CsCl-type MgSc, uniaxial strain ∥ [110]: +2%
functional: LDA
computed bandgap energy: 0.00 eV

aluminum nitride, lattice fixed to that of GaN
functional: HSEsol
computed bandgap energy: 4.80 eV
experiment: unstrained AlN (wurtzite, P63mc): band gap 6.2 eV (300 K, direct)